Computed values

[BEEF-vdW] Fe5Co3B8 [#25], point defect C_B (site 6 of 8), with 12.5% carbon: DOS within ~0.4 eV of E_F = 0.658 states/eV per atom, spin polarisation near the Fermi level = -25.17 %, total spin moment per cell = 3.706 μ_B, highest spin moment of any atom = 1.233 μ_B
[r2SCAN] L12 PdCu3 [#221], point defect Y_Pd, 1-in-8 replacement: DOS within ~0.4 eV of E_F = 0.336 states/eV per atom
[TM] D022-TiNi3 (remark: doubtful: it includes the strain energy of another functional's geometry): formation enthalpy = -0.41 eV per atom; vs expt.: TiNi3 (P63/mmc): formation enthalpy -140.16 kJ/mol (298 K)
[r2SCAN] K2NaRhF6 [Fm-3m], Ir substituting for Rh, 1 in 4: calculated maximum gap around the Fermi energy = 1.965 eV, calculated ε(lowest unoccupied) − ε(highest occupied) = 1.965 eV